First-principles data

- clean GaAs(110), In atom (in C2H6In; bonded to 2 C, and to As of the surface) of reacted InMe3 (split into C2H6In (on As) and CH3 (on Ga)), coverage 0.74 per nm²: r2SCAN ΔSCF on r2SCAN+rVV10 geometries (remark: its lab check passed, but had no case like this; its calibration, in a metal, may not carry over; other products may be lower) In 3d5/2 XPS binding energy referred to the vacuum level of the surface before adsorption and calibrated to a single measured peak 449.74 eV
- SiO2(101) (α-cristobalite, single SiOH: 4.9 nm⁻²), In atom (in C2H6InO3; bonded to 2 C, and to O of the surface) of the adsorbed product of the step O-InMe2* + O3 → O-InMe(CH2-OOOH)* (earlier: InMe3 binds at O-H and loses Me as CH4), coverage 0.61 per nm²: PBEsol ΔSCF on r2SCAN+rVV10 geometries (remark: its lab check passed, but had no case like this; its calibration, in a metal, may not carry over; the product may have lower forms) In 3d5/2 XPS binding energy referred to the vacuum level of the surface before adsorption and calibrated to a single measured peak 450.70 eV
- Si0.5Ge0.5(100), with OH on each dimer's Si and H on its Ge, on alternate sides of the row, In atom (in C2H6In; bonded to 2 C, and to O and Ge of the surface) of reacted InMe3 (split into C2H6In (on Ge and O) and CH3 (on Si)), coverage 0.82 per nm²: r2SCAN ΔSCF on r2SCAN+rVV10 geometries (remark: its lab check passed, but had no case like this; one random arrangement of the alloy; its calibration, in a metal, may not carry over; other products may be lower) In 3d5/2 XPS binding energy referred to the vacuum level of the surface before adsorption and calibrated to a single measured peak 448.82 eV
- pristine rhodium (111) substrate, In atom (in ClIn; bonded to Cl, and to 3 Rh of the surface) of reacted InCl3 (split into ClIn (on Rh) and 2 × Cl (on Rh)), coverage 1.01 per nm²: PBEsol ΔSCF on r2SCAN+rVV10 geometries (remark: its lab check passed, but had no case like this; its calibration, in a metal, may not carry over; other products may be lower) indium 3d5/2 electron binding energy below the Fermi level after calibration against a single experimental peak 443.88 eV
- pristine bixbyite-type In2O3(111), surface In atom (bonded to 6 O; 1.1 Å below the surface's top heavy atom; one of 3 alike): r2SCAN ΔSCF on r2SCAN+rVV10 geometries (remark: its calibration, in a metal, may not carry over) In 3d5/2 CEBE (vs. vacuum, calibrated to one measured line) 449.18 eV
- (2×2)-O/Ru(0001) (0.25 ML, hcp hollow), In atom (bonded to 3 Cl, and to 3 Ru of the surface) of intact adsorbed InCl3, coverage 0.99 per nm²: r2SCAN ΔSCF on r2SCAN+rVV10 geometries (remark: its lab check passed, but had no case like this; partly dissociated, with a bond stretched by over 18%; its calibration, in a metal, may not carry over; at best metastable, as a reacted form is lower) indium 3d5/2 electron binding energy below the Fermi level after calibration against a single experimental peak 444.24 eV
- bare amorphous InGaZnO4, surface In atom (bonded to 3 O, and to O of the adsorbate; 1.5 Å below the adsorbate-free surface's top heavy atom) beside reacted H2O (split into OH (on Ga and In) and H (on O)), coverage 0.86 per nm²: HSE06 ΔSCF on r2SCAN+rVV10 geometries (remark: its lab check passed, but had no case like this; one small patch, and a learned potential made the glass; its calibration, in a metal, may not carry over; other products may be lower) In 3d5/2 XPS binding energy referred to the vacuum level of the surface before adsorption and calibrated to a single measured peak 451.33 eV
- clean InP(110), surface In atom (bonded to 3 P, and to F of the adsorbate; 0.3 Å below the adsorbate-free surface's top heavy atom) beside reacted XeF2 (split into Xe (with no bond to the surface), F (on P) and F (on In)), coverage 0.68 per nm²: HSE06 ΔSCF on r2SCAN+rVV10 geometries (remark: its lab check passed, but had no case like this; its calibration, in a metal, may not carry over; other products may be lower) In 3d5/2 XPS binding energy referred to the vacuum level of the surface before adsorption and calibrated to a single measured peak 449.01 eV